First-principles data

formula	case	functional	remark	result
formation of H2O and SiH(OH)2(OSiH3) from H2O2 and SiH(OH)2(SiH3) in aqueous solution	undissociated molecules at 1 mol/L in pure water, no explicit solvent	ωB97M-V/C-PCM//B3LYP-D4	checked against only a few measurements	Gibbs energy of reaction at 25 °C -551.4 kJ/mol
the aqueous reaction H2O + Si(OSiH3)4 → SiH3(OH) + Si(OH)(OSiH3)3	undissociated molecules at 1 mol/L in pure water, no explicit solvent	PBE0-D3(BJ)/SMD//B3LYP-D4	checked against only a few measurements	Gibbs energy of reaction at 25 °C 8.5 kJ/mol
conversion of H2O2 + Sn(OH)3(OIn(OH)2(H2O)) to In(OH)2(OOH)(H2O) + Sn(OH)4 in water	undissociated molecules at 1 mol/L in pure water, no explicit solvent	ωB97M-V/C-PCM//B3LYP-D4	checked against only a few measurements	Gibbs energy of reaction at 25 °C 17.1 kJ/mol
conversion of H2O + Zr(OH)3(NHZr(OH)3) to Zr(OH)3(NH2) + Zr(OH)4 in water	undissociated molecules at 1 mol/L in pure water, no explicit solvent	DLPNO-CCSD(T)/CBS//B3LYP-D4 plus ωB97M-V/SMD solvation	checked against only a few measurements	Gibbs energy of reaction at 25 °C -74.9 kJ/mol
formation of SiH2F(OH) and SnH4 from HF and SiH2(OH)(SnH3) in aqueous solution	undissociated molecules at 1 mol/L in pure water, no explicit solvent	ωB97M-V/SMD//B3LYP-D4	checked against only a few measurements; the continuum hydrates HF too weakly	Gibbs energy of reaction at 25 °C -130.9 kJ/mol; electronic energy of reaction -123.3 kJ/mol
H2SO4 + Ta(O)(OH)2(OTa(O)(OH)2) → Ta(O)(OH)2(OS(O)2(OH)) + Ta(O)(OH)3 (aqueous phase)	undissociated molecules at 1 mol/L in pure water, no explicit solvent	DLPNO-CCSD(T)/CBS//B3LYP-D4 plus ωB97M-V/SMD solvation	checked against only a few measurements	Gibbs energy of reaction at 25 °C 8.6 kJ/mol
formation of SiH2F(OSiH3) and H2O from SiH2F(SiH3) and H2O2 in aqueous solution	undissociated molecules at 1 mol/L in pure water, no explicit solvent	ωB97M-V/C-PCM//B3LYP-D4	checked against only a few measurements	Gibbs energy of reaction at 25 °C -538.2 kJ/mol
formation of H2O and GeF3(OH) from H2O2 and GeHF3 in aqueous solution	undissociated molecules at 1 mol/L in pure water, no explicit solvent	r²SCAN-D4/SMD//B3LYP-D4	checked against only a few measurements	Gibbs energy of reaction at 25 °C -350.1 kJ/mol
formation of CH3COOH and SiF3(OGeH3) from CH3C(O)OOH and SiF3(GeH3) in aqueous solution	undissociated molecules at 1 mol/L in pure water, no explicit solvent	DLPNO-CCSD(T)/CBS//B3LYP-D4 plus ωB97M-V/SMD solvation	checked against only a few measurements	Gibbs energy of reaction at 25 °C -479.2 kJ/mol
conversion of HBr + Ti(OH)3(NHTi(OH)3) to Ti(OH)3(NH2) + TiBr(OH)3 in water	undissociated molecules at 1 mol/L in pure water, no explicit solvent	ωB97M-V/C-PCM//B3LYP-D4	checked against only a few measurements	Gibbs energy of reaction at 25 °C -112.9 kJ/mol
formation of CH3(CH3) and Si(OH)4 from Si(OH)3(CH2CH3) and H2O in aqueous solution	undissociated molecules at 1 mol/L in pure water, no explicit solvent	DLPNO-CCSD(T)/CBS//B3LYP-D4 plus ωB97M-V/SMD solvation	checked against only a few measurements	Gibbs energy of reaction at 25 °C -107.7 kJ/mol
the aqueous reaction HF + GeHF2(SiH3) → GeF3(SiH3) + H2	undissociated molecules at 1 mol/L in pure water, no explicit solvent	r²SCAN-D4/SMD//B3LYP-D4	checked against only a few measurements; the continuum hydrates HF too weakly	Gibbs energy of reaction at 25 °C -50.6 kJ/mol
formation of H2O and Si(OH)3(OGeH3) from H2O2 and Si(OH)3(GeH3) in aqueous solution	undissociated molecules at 1 mol/L in pure water, no explicit solvent	LC-ωPBE-D3(BJ)/SMD//B3LYP-D4	checked against only a few measurements	Gibbs energy of reaction at 25 °C -463.4 kJ/mol
formation of GeF3(OOH) and SiH3(OH) from H2O2 and GeF3(OSiH3) in aqueous solution	undissociated molecules at 1 mol/L in pure water, no explicit solvent	PBE0-D3(BJ)/SMD//B3LYP-D4	checked against only a few measurements	Gibbs energy of reaction at 25 °C 28.9 kJ/mol
formation of H2O and SiH2(OH)(OPH2) from H2O2 and SiH2(OH)(PH2) in aqueous solution	undissociated molecules at 1 mol/L in pure water, no explicit solvent	LC-ωPBE-D3(BJ)/SMD//B3LYP-D4	checked against only a few measurements	Gibbs energy of reaction at 25 °C -389.7 kJ/mol
aqueous reaction HF + H10O7Si5 (SMILES O[Si]1(O)O[SiH2]O[SiH2]O[SiH2]O[SiH2]O1) → SiF(OH)2(OSiH2OSiH2OSiH2OSiH2OH)	undissociated molecules at 1 mol/L in pure water, no explicit solvent	DLPNO-CCSD(T)/CBS//B3LYP-D4 plus ωB97M-V/SMD solvation	checked against only a few measurements; the continuum hydrates HF too weakly	Gibbs energy of reaction at 25 °C -6.5 kJ/mol